Simulation summary

HSE06 hybrid DFT run on Au4Ag (space group I4/mmm, tetragonal), substitutional Li on the Ag site (Li_Ag), 1 in 5 finished: N(E) within ~0.4 eV of EF = 0.214 states/eV per atom
DFT (PBEsol) run on InBi (space group P4/nmm), Pt substituting for In, 1 in 16 finished: N(E) within ~0.4 eV of EF = 0.422 states/eV per atom
r2SCAN-L run on Zr3V3C (space group Fd-3m, cubic), substitutional B on the C site (B_C), 1 in 4 finished: N(E) within ~0.4 eV of EF = 1.366 states/eV per atom
DFT-LDA run on BaAgGa3 (space group I4mm, tetragonal) finished: N(E) within ~0.4 eV of EF = 0.437 states/eV per atom
r2SCAN meta-GGA run on HfPd2Au (space group P4/mmm, tetragonal), neutral Pd-on-Hf antisite defect (Pd_Hf), 32-atom cell finished: N(E) within ~0.4 eV of EF = 0.314 states/eV per atom
DFT (PBEsol) run on PdCu3N (space group Pm-3m, cubic), substitutional P on the N site (P_N), 1 in 7 finished: N(E) within ~0.4 eV of EF = 0.133 states/eV per atom
DFT (PBEsol) run on YPt9Ga2 (space group P4/mmm, tetragonal), neutral Pt vacancy defect (Vac_Pt) (site 4 of 4), 24-atom cell finished: N(E) within ~0.4 eV of EF = 0.565 states/eV per atom
DFT (PBEsol) run on ordered BaMg0.5Zn1.5Si2 (space group P-4m2, tetragonal), substitutional K on the Ba site (K_Ba), 1 in 8 (remark: doubtful) finished: N(E) within ~0.4 eV of EF = 0.258 states/eV per atom
r2SCAN+SOC run on LaYZnAl (space group F-43m, cubic), substitutional Zr on the La site (Zr_La), 1 in 8 finished: N(E) within ~0.4 eV of EF = 0.655 states/eV per atom
HSE06 hybrid DFT run on PbPdO2 (space group Imma, orthorhombic), neutral Pd vacancy defect (Vac_Pd), 32-atom cell finished: N(E) within ~0.4 eV of EF = 0.217 states/eV per atom
HSE12 run on AuCu3Al2 (space group C2/c, monoclinic) finished: N(E) within ~0.4 eV of EF = 0.167 states/eV per atom
DFT-LDA run on Si7C5Ge2 (space group I-4m2, tetragonal) finished: N(E) within ~0.4 eV of EF = 0.190 states/eV per atom
DFT-LDA run on MgIrZn2O6 (space group R3, rhombohedral) finished: N(E) within ~0.4 eV of EF = 0.537 states/eV per atom
MS-B86bl run on V2AlN (space group P6_3/mmc, hexagonal) finished: N(E) within ~0.4 eV of EF = 0.707 states/eV per atom
DFT (PBEsol) run on GeSi6C (space group R3m), Ga substituting for Ge, 1 in 4 finished: N(E) within ~0.4 eV of EF = 0.123 states/eV per atom
r2SCAN+rVV10 run on La2CrAl3 (space group P63/mmc) finished: N(E) within ~0.4 eV of EF = 0.586 states/eV per atom, spin polarization near the Fermi level = 9.63 %, maximum local spin moment = 3.744 μB
HISS run on NbWGe2Si2 (space group P4mm, tetragonal), neutral Ge vacancy defect (Vac_Ge) (next to 4 Ge, 1 Nb, 1 Si and 4 W), 24-atom cell finished: N(E) within ~0.4 eV of EF = 0.295 states/eV per atom
r2SCAN meta-GGA run on La3Pd4Ge4 (space group C2/m), Ga substituting for Ge (5-fold site), 1 in 12 finished: N(E) within ~0.4 eV of EF = 0.606 states/eV per atom
DFT (PBEsol) run on Zr4Ir4SiGe3 (space group Pm) finished: N(E) within ~0.4 eV of EF = 0.543 states/eV per atom, VRH shear modulus G = 103.1 GPa, Young's modulus E in the Hill approximation = 265.1 GPa, highest zone-center phonon frequency of the computed cell = 388.6 1/cm, mixing enthalpy with respect to Pnma ZrIrGe and Pnma ZrIrSi = -2.127 meV atom⁻¹, Poisson's ratio νH in the Hill approximation = 0.286
r2SCAN+rVV10 run on SrNi2Si2N (space group I4/mmm, tetragonal), neutral Ni vacancy defect (Vac_Ni), 30-atom cell finished: N(E) within ~0.4 eV of EF = 0.317 states/eV per atom
r2SCAN meta-GGA run on Ti2WMoTe8 (space group P-6m2), neutral Te vacancy (site 1 of 4), 48-atom cell finished: N(E) within ~0.4 eV of EF = 0.281 states/eV per atom
DFT (PBEsol) run on ScRhNi4 (space group F-43m, cubic), neutral Sc vacancy defect (Vac_Sc), 24-atom cell finished: N(E) within ~0.4 eV of EF = 1.673 states/eV per atom, spin polarization near the Fermi level = -31.69 %, net spin magnetisation per cell = 9.186 μB, maximum local spin moment = 0.504 μB
WC run on FeBi2O6 (space group P4_2/mnm, tetragonal), substitutional Sb on the Bi site (Sb_Bi), 1 in 8 finished: N(E) within ~0.4 eV of EF = 0.356 states/eV per atom, spin polarization near the Fermi level = 0.84 %, net spin magnetisation per cell = 9.812 μB, maximum local spin moment = 2.670 μB
AM05 run on WMoRu3Co3 (space group P-6m2, hexagonal), substitutional Rh on the Ru site (Rh_Ru), 1 in 9 finished: N(E) within ~0.4 eV of EF = 0.928 states/eV per atom
r2SCAN+D3(BJ)-ATM run on ZrV15C8S8 (space group P3m1) finished: N(E) within ~0.4 eV of EF = 0.663 states/eV per atom
rVV10 run on Pt5Se9Te (space group P3m1), neutral Se-on-Pt antisite (site 3 of 5), 60-atom cell finished: N(E) within ~0.4 eV of EF = 0.311 states/eV per atom
vdW-DF run on NbAu2 (space group Cmcm), Li substituting for Au, 1 in 24 finished: N(E) within ~0.4 eV of EF = 0.663 states/eV per atom
HSE06 hybrid DFT run on Ag5In2Sn (space group Pmmm, orthorhombic) finished: N(E) within ~0.4 eV of EF = 0.289 states/eV per atom
HSE06 hybrid DFT run on Ni3AuO (space group Pm-3m, cubic), substitutional N on the O site (N_O), 1 in 7 finished: N(E) within ~0.4 eV of EF = 0.377 states/eV per atom
r2SCAN+SOC run on WAl5 (space group P6322) finished: N(E) within ~0.4 eV of EF = 0.177 states/eV per atom
HSE06 hybrid DFT run on YAlSi (space group I4_1md, tetragonal) finished: N(E) within ~0.4 eV of EF = 0.167 states/eV per atom
HSE06 hybrid DFT run on Zr2MgTi5Ru4 (space group Imma, orthorhombic), far pair finished: N(E) within ~0.4 eV of EF = 0.500 states/eV per atom